Compound & Symmetry & Case & Method & Remark & Result \\
\hline
α-Al2O3 & - & lanthanum dopant on an aluminum site adjacent to an yttrium dopant on an aluminum site, charge -1, spin 1/2, about C1 symmetry, nucleus: O with 3 Al at 1.80 to 2.00 Å and 1 La at 2.43 Å, 3.09 Å from the atom with the most spin & r2SCAN on HSE06 geometries & in a test radical the isotropic part was over 25% off the all-electron value & isotropic ¹⁷O hyperfine constant A_iso -57.8 MHz; anisotropic part b of the ¹⁷O hyperfine interaction (A∥ = a_iso + 2b) -3.63 MHz \\
ferroelectric orthorhombic HfO2 & - & tungsten dopant on a hafnium site, charge -2, spin 1, about C1 symmetry, nucleus: O with 3 Hf at 2.12 to 2.24 Å and 1 W at 2.20 Å, 2.2 Å from the atom with the most spin & r2SCAN on HSE06 geometries & this charge is never the stable one; the electron may be partly the host's own; in a test radical the isotropic part was over 25% off the all-electron value & isotropic ¹⁷O hyperfine constant A_iso -9.07 MHz; anisotropic part b of the ¹⁷O hyperfine interaction (A∥ = a_iso + 2b) 2.08 MHz \\
baddeleyite (O2Zr) & - & indium dopant on a zirconium site, charge 0, spin 1/2, about C1 symmetry, nucleus: O with 2 Zr at 2.09 to 2.13 Å and 1 O at 2.33 Å, with the most spin & r2SCAN on HSE06 geometries & a lower, rearranged state exists; in a test radical the isotropic part was over 25% off the all-electron value & isotropic ¹⁷O hyperfine constant A_iso -78.7 MHz; anisotropic part b of the ¹⁷O hyperfine interaction (A∥ = a_iso + 2b) -91.4 MHz \\
sinoite (N2OSi2) & - & carbon dopant on a nitrogen site adjacent to a carbon dopant on a nitrogen site, charge -1, spin 1/2, about C1 symmetry, nucleus: O with 2 Si at 1.61 to 1.63 Å, 2.79 Å from the atom with the most spin & DD-PBE0 on HSE06 geometries & - & isotropic ¹⁷O hyperfine constant A_iso -13.5 MHz; anisotropic part b of the ¹⁷O hyperfine interaction (A∥ = a_iso + 2b) -2.10 MHz; oxygen-17 quadrupole coupling constant (QCC) -5.29 MHz; Voronoi spin population of the atom 0.013 electrons \\
zircon-type HfO4Si & - & boron dopant on a silicon site adjacent to a boron dopant on a silicon site, charge -1, spin 1/2, about C1 symmetry, nucleus: O with 1 B at 1.45 Å and 2 Hf at 2.13 to 2.23 Å, 2.51 Å from the atom with the most spin & r2SCAN on HSE06 geometries & this charge is never the stable one; in a test radical the isotropic part was over 25% off the all-electron value & isotropic ¹⁷O hyperfine constant A_iso -5.87 MHz; anisotropic part b of the ¹⁷O hyperfine interaction (A∥ = a_iso + 2b) -10.1 MHz \\
low quartz (O2Si) & - & mercury dopant on a silicon site, charge +1, spin 3/2, about C1 symmetry, nucleus: O with 1 Si at 1.62 Å and 1 Hg at 1.93 Å, 2.97 Å from the atom with the most spin & r2SCAN on HSE06 geometries & a lower, rearranged state exists; the ground state is unsure; in a test radical the isotropic part was over 25% off the all-electron value & isotropic ¹⁷O hyperfine constant A_iso -8.83 MHz; anisotropic part b of the ¹⁷O hyperfine interaction (A∥ = a_iso + 2b) -10.0 MHz \\
bixbyite In2O3 & - & carbon dopant on an oxygen site adjacent to a fluorine dopant on an oxygen site, charge 0, spin 1/2, about C1 symmetry, nucleus: O with 4 In at 2.14 to 2.33 Å, 2.79 Å from the atom with the most spin & PBEsol on HSE06 geometries & this charge is never the stable one & isotropic ¹⁷O hyperfine constant A_iso -35.4 MHz; anisotropic part b of the ¹⁷O hyperfine interaction (A∥ = a_iso + 2b) -18.5 MHz; oxygen-17 quadrupole coupling constant (QCC) 2.52 MHz; Voronoi spin population of the atom 0.116 electrons \\
MgO & Fm-3m & gallium dopant on a magnesium site adjacent to a magnesium vacancy defect, charge +1, spin 1, about C2v symmetry, nucleus: O with 6 Mg at 2.08 to 2.14 Å, 2.95 Å from the atom with the most spin, mean of 4 alike & HSE06 hybrid DFT & - & isotropic ¹⁷O hyperfine constant A_iso -0.98 MHz; anisotropic part b of the ¹⁷O hyperfine interaction (A∥ = a_iso + 2b) -2.36 MHz; oxygen-17 quadrupole coupling constant (QCC) -0.65 MHz; asymmetry parameter of the electric-field-gradient (EFG) tensor 0.63; Voronoi spin population of the atom 0.025 electrons; site-projected net spin of p character (PAW sphere) 0.023 electrons \\